Simulation summary

rhombohedral ordered InSe₀.₅S₀.₅ (No. 160), isolated sheet, 4 layers | r2SCAN+D4 (remark: doubtful) | ionization potential: 6.11 eV
rhombohedral Li₂BiNbO₆ (No. 148), (112̄0) slab, 10.5 Å film | HSE06@PBE | ionization potential: 8.40 eV
Hf2TiS6 (C2/m), sheet, 2 layers | PBE+D3(BJ) | ionization potential: 6.10 eV
TiSiO4 (Cmmm), (100) surface, 12.5 Å film | DFT (LDA) | ionization potential: 7.89 eV